First-principles data

compound & symmetry & case & method & mean outward relaxation of the nearest neighbours around the defect [Å] & maximum displacement of a host atom from its unrelaxed position [Å] \\
\hline
rock-salt PbS & - & neutral Pb vacancy, 32-atom host supercell & PBE & 0.070 & 0.079 \\
Zn4TeSe3 & R3m & neutral Zn vacancy (site 4 of 4), 32-atom cell & PBEsol & -0.159 & 0.304 \\
ordered Ta$_{0.75}$Nb$_{0.25}$S$_{2}$ & C2/m & neutral Ta vacancy (site 2 of 2), 24-atom host supercell & PBE+D3(BJ) & -0.053 & 0.219 \\
ordered Hf$_{0.5}$Zr$_{0.5}$O$_{2}$ & P2$_{1}$/m & neutral Hf vacancy, 24-atom host supercell & PBE & 0.117 & 0.213 \\
GaAlN2 & P3m1 & neutral N vacancy (next to 4 Ga), 32-atom cell & PBE & -0.065 & 0.081 \\
CrMnO$_{4}$ & Cmmm & neutral Mn-on-Cr antisite defect, 24-atom host supercell & PBE & -0.003 & 0.010 \\
HfTaNbC$_{3}$ & Imm2 & neutral Ta vacancy, 30-atom host supercell & r2SCAN & 0.104 & 0.141 \\
ordered In$_{0.5}$Al$_{0.25}$Ga$_{0.25}$N & Pm & neutral In-on-Ga antisite defect, 32-atom host supercell & LDA & 0.164 & 0.171 \\
SnGeSiN$_{4}$ & P2$_{1}$/m & neutral Si-on-Ge antisite defect, 28-atom host supercell & LDA & -0.083 & 0.096 \\
chalcopyrite AgInTe$_{2}$ & - & neutral Te vacancy, 32-atom host supercell & r2SCAN & 0.082 & 0.778 \\
Hf$_{3}$TaSi$_{8}$ & C222 & neutral Ta-on-Hf antisite defect (next to 4 Hf and 10 Si), 24-atom host supercell & r2SCAN & -0.016 & 0.035 \\
WGeSi & I4mm & neutral Ge vacancy, 27-atom host supercell & PBEsol & -0.036 & 0.221 \\
Mg$_{5}$Cd$_{2}$O$_{7}$ & C2/m & neutral O vacancy (site 3 of 4), 42-atom host supercell & PBEsol & -0.015 & 0.679 \\
MgCu2-type HfMo$_{2}$ & - & neutral Mo vacancy, 24-atom host supercell & PBEsol & -0.126 & 0.129 \\
ordered InGa$_{0.5}$Al$_{0.5}$O$_{3}$ & P$\bar{6}$m2 & neutral O vacancy (next to 3 Al), 30-atom host supercell & PBE & 0.062 & 0.062 \\
PtSeTe & P3m1 & neutral Se-on-Te antisite, 27-atom cell & PBEsol & -0.018 & 0.041 \\
TiNbN2 & P-6m2 & neutral Ti vacancy, 36-atom cell & PBE & 0.093 & 0.102 \\
defect chalcopyrite MnGa$_{2}$S$_{4}$ & - & neutral Ga vacancy (site 1 of 2), 35-atom host supercell & PBEsol & 0.042 & 0.089 \\
Lu3InN4 & C2/m & neutral N vacancy (next to 2 In and 4 Lu), 32-atom cell & PBEsol & 0.051 & 0.119 \\
ordered In$_{0.5}$Ga$_{0.5}$Te & P4/mmm & neutral Ga vacancy, 32-atom host supercell & r2SCAN & 0.080 & 0.086 \\
In$_{4}$Al$_{2}$As$_{3}$Sb$_{3}$ & P3m1 & neutral Sb-on-In antisite defect (site 1 of 4), 36-atom host supercell & PBEsol & 0.117 & 0.132 \\
NaH6Al3Se2O14 & R-3m & neutral H vacancy, 26-atom cell & PBEsol & 0.179 & 0.206 \\
Li$_{2}$AgAl & F$\bar{4}$3m & neutral Al-on-Li antisite defect (next to 4 Al and 4 Li), 32-atom host supercell & PBEsol & 0.020 & 0.027 \\
ordered W$_{0.5}$Mo$_{0.5}$SSe & P$\bar{6}$m2 & neutral Se vacancy, -1.5% biaxial strain in the (0001) plane of the ordered structure, 24-atom supercell & PBE+D3(BJ) & -0.050 & 0.067 \\
ordered W$_{0.25}$Mo$_{0.75}$S$_{1.75}$Se$_{0.25}$ & P3m1 & neutral S vacancy (site 2 of 7), 48-atom host supercell & PBE+D3(BJ) & -0.045 & 0.050 \\
ordered Ge$_{0.375}$Si$_{0.625}$ & Amm2 & neutral Si vacancy (next to 2 Ge and 2 Si), 32-atom host supercell & r2SCAN & -0.043 & 0.270 \\
FeOF & Pmn2$_{1}$ & neutral Fe vacancy, 24-atom host supercell & PBEsol & 0.179 & 0.230 \\
Hf$_{4}$AlN$_{3}$ & P6$_{3}$/mmc & neutral Al-on-N antisite defect (site 1 of 2), 48-atom host supercell & PBE & 0.207 & 0.328 \\
Ga$_{4}$Al$_{2}$As$_{5}$Sb & P3m1 & neutral As vacancy (site 1 of 5), 36-atom host supercell & PBE & -0.275 & 0.365 \\
VNbO4 & P-421m & neutral V vacancy, 24-atom cell & PBEsol & 0.166 & 0.275 \\
ordered WS$_{1.5}$Se$_{0.5}$ & P3m1 & neutral W vacancy (site 2 of 4), 36-atom host supercell & PBE+D3(BJ) & -0.032 & 0.121 \\
GeSb$_{2}$Se$_{2}$Te$_{2}$ & R3m & neutral Sb vacancy (next to 6 Se), 28-atom host supercell & rev-vdW-DF2 & 0.047 & 0.359 \\